{"compound": "HfSiS4", "space_group": "I4_1/amd, tetragonal", "method": "r²SCAN+D3(BJ)", "effective mass of electrons [m_0]": 0.37}
{"compound": "Rb5CsCl2Br4", "space_group": "C2/m, monoclinic", "method": "LDA", "effective mass of electrons [m_0]": 0.38}
{"compound": "KNa2P", "space_group": "Fm-3m", "method": "HSE06", "effective mass of electrons [m_0]": 0.15}
{"compound": "GaB3N2P2", "space_group": "Imm2, orthorhombic", "method": "r²SCAN+D3(BJ)", "effective mass of electrons [m_0]": 0.59}
{"compound": "Cs2Ag2TiTe4 (cesium silver titanium telluride)", "space_group": "C222, orthorhombic", "method": "HSE06", "effective mass of electrons [m_0]": 0.74}
{"compound": "GaNbO4 (gallium niobium oxide)", "space_group": "F-43m, cubic", "method": "PBEsol", "remark": "doubtful", "effective mass of electrons [m_0]": 0.89}
{"compound": "Mg2PbSnS4 (magnesium lead tin sulfide)", "space_group": "P2/m, monoclinic", "method": "HSE06", "remark": "doubtful", "effective mass of electrons [m_0]": 0.31}
{"compound": "SrCa5Se6", "space_group": "C2/m", "method": "v2-sregTM", "remark": "doubtful", "effective mass of electrons [m_0]": 0.40}
{"compound": "Ag3CuSi2Se6", "space_group": "P1, triclinic", "method": "PBEsol", "effective mass of electrons [m_0]": 0.09}
{"compound": "ScInN2", "space_group": "R3m", "method": "PBEsol+SOC", "effective mass of electrons [m_0]": 0.19}
{"compound": "SnHg2ZnTe4 (tin mercury zinc telluride)", "space_group": "P3m1, trigonal", "method": "v2-sregTM", "remark": "doubtful: the gap is so narrow that the bands may be inverted", "effective mass of electrons [m_0]": 0.06}
{"compound": "PbSi4C5", "space_group": "I-4, tetragonal", "method": "PBEsol", "effective mass of electrons [m_0]": 0.34}
{"compound": "CaThI6", "space_group": "C2/m", "method": "rev-vdW-DF2", "effective mass of electrons [m_0]": 0.98}
{"compound": "Ca3Se2Te", "space_group": "P-3m1, trigonal", "method": "TASK", "effective mass of electrons [m_0]": 0.40}
{"compound": "TaAg3SSe3", "space_group": "R3m, rhombohedral", "method": "r2SCAN", "effective mass of electrons [m_0]": 0.53}
{"compound": "ZnSiN2", "space_group": "R3m, rhombohedral", "method": "r²SCAN+D3(BJ)", "effective mass of electrons [m_0]": 0.26}